crystal	case	method	remark	result
α-cristobalite SiO2(101) with 4.9 OCH3 per nm²	recoil ejection of CH3 from the surface, kick along the outward normal to the group CH3 as a whole, which has 1 C-O bond to the surface and whose C lies 1.02 Å below the highest atom, 1.63 nm² cell at 0 K	r2SCAN+rVV10 on r2SCAN geometries	not checked against measurements	frozen-atom removal energy (to take neutral CH3 far away with every atom frozen) 4.63 eV
pristine Si(100) in the p(2×2) buckled-dimer reconstruction after an uptake of 8.5 F atoms nm⁻²	recoil ejection of SiF2 from the surface, 1.18 nm² cell, 0 K, initial velocity along the outward normal given to the whole SiF2 unit, which is anchored by 2 Si-Si bonds and whose Si sits 1.49 Å below the top atom	r2SCAN+rVV10 on r2SCAN geometries	the same calculation in r2SCAN missed its lab check on differences between elements' cohesive energies	frozen-atom removal energy (to take neutral SiF2 far away with every atom frozen) 3.69 eV
(2×1)-reconstructed Si0.5Ge0.5(100) surface with one H bonded to each dimer atom and 3.3 HF per nm² added afterward	recoil ejection of SiF3 from the surface, T = 0 K, supercell area 1.22 nm², outward normal recoil of the whole SiF3 species, with its Si atom 1.40 Å deeper than the topmost atom and 1 Si–Ge bond to the surface	HSE06 on r2SCAN geometries	not checked against measurements	frozen-atom removal energy (to take neutral SiF3 far away with every atom frozen) 2.98 eV
β-Si3N4(0001) with 6.0 Cl and 6.0 NH per nm²	recoil ejection of NH from the surface, COM kick to NH along the outward normal, 2 N-Si bonds to slab, group's N at depth 1.88 Å from topmost atom, A_cell = 1.50 nm², T = 0 K	r²SCAN	not checked against measurements	frozen-atom removal energy (to take neutral NH far away with every atom frozen) 7.39 eV
bare α-Al2O3(0001)	recoil ejection of O from the surface, momentum imparted along the outward normal to O lying 0.14 Å below the uppermost atom and held to the surface by 3 O-Al bonds, 1.37 nm² surface cell at 0 K	r²SCAN	not checked against measurements	frozen-atom removal energy (to take neutral O far away with every atom frozen) 9.41 eV
surface obtained by adding 28.3 H atoms per nm² to bare W(110)	recoil ejection of H from the surface, outward normal impulse on an outermost hydrogen atom bound to 1 surface tungsten atom, 0.85 nm² simulation cell at 0 K	r²SCAN	this method missed its lab check on differences between elements' cohesive energies	frozen-atom removal energy (to take neutral H far away with every atom frozen) 2.47 eV
fluorinated monoclinic HfO2(001), with 7.6 bridging F per nm²	recoil ejection of F from the surface, kick 25° from the outward normal at a random open azimuth to the F atom, which has 2 F-Hf bonds to the surface and is outermost, 1.06 nm² cell at 0 K	HSE06 on r2SCAN geometries	not checked against measurements	frozen-atom removal energy (to take neutral F far away with every atom frozen) 7.09 eV